{"formula": "ordered Zr0.4Ti0.6O", "sg": "C2/m, no. 12", "xc": "DFT (PBEsol)", "density of states within about 0.4 eV of the Fermi energy [states/eV per atom]": 0.435, "E_mix (ref. TiO and ZrO, both C2/m) [meV atom⁻¹]": 58.54}
{"formula": "Rh2KAs2 (100) surface", "sg": "I4/mmm, no. 139", "case": "7.9 Å thick film", "xc": "MS0", "remark": "doubtful: it includes the strain energy of another functional's geometry", "surface energy [J/m2]": 1.06}
{"formula": "ordered Mg0.5Zn0.5O", "sg": "C222, no. 21", "case": "neutral vacancy on the oxygen sublattice (V_O) (site 1 of 2), relative to the pure elements, supercell of 24 atoms", "xc": "HSE06 hybrid DFT", "energy of formation [eV]": 4.98}
{"formula": "FeGe2", "case": "(100) film, about 9 Å thick, with Sn for the outermost Ge", "xc": "DFT (PBEsol)", "E_vac − E_F [eV]": 4.30}
{"formula": "GaRhPu", "sg": "P31m, no. 157", "case": "neutral helium interstitial defect (He_i), relative to the pure elements, supercell of 27 atoms", "xc": "DFT (PBEsol)", "remark": "not the ground state", "energy of formation [eV]": 2.53}
{"formula": "In3P2As", "sg": "P63mc", "case": "neutral P vacancy (site 1 of 2), 36-atom cell, from the pure elements", "xc": "DFT (PBEsol)", "remark": "doubtful", "energy of formation [eV]": 2.41}
{"formula": "AlPt7Ge2", "sg": "I4/mmm, no. 139", "xc": "DFT (PBEsol)", "density of states within about 0.2 eV of the Fermi energy [states/eV per atom]": 0.451, "G_Hill [GPa]": 61.69, "E_Hill [GPa]": 169.2, "elastic stiffness constant C11 [GPa]": 289.6, "elastic stiffness constant C12 [GPa]": 191.6, "elastic stiffness constant C13 [GPa]": 194.8}
{"formula": "USbS", "sg": "P4/nmm", "xc": "PBEsol+SOC", "calculated electronic band gap [eV]": 0.00}
{"formula": "Ga4TeSeS2", "sg": "Pm", "case": "sheet, 1 layer", "xc": "mTASK", "remark": "doubtful", "EA [eV]": 2.70}
{"formula": "UIr3", "sg": "Pm-3m", "case": "(111) surface, 9.2 Å film", "xc": "HSEsol", "calculated electronic band gap [eV]": 0.00, "experiment": "bulk UIr3 (AuCu3 type, Pm-3m): band gap = 0 eV (a metal, no gap)"}
{"formula": "Ga5NiIr6", "sg": "Immm, no. 71", "xc": "DFT (PBEsol)", "lowest zone-centre optic mode frequency (negative when imaginary) [cm^-1]": 74.32}
{"formula": "A15 PtMo3", "case": "scandium dopant on a molybdenum site (Sc_Mo), 1 in every 24 substituted", "xc": "r2SCAN+SOC", "density of states within about 0.4 eV of the Fermi energy [states/eV per atom]": 0.970}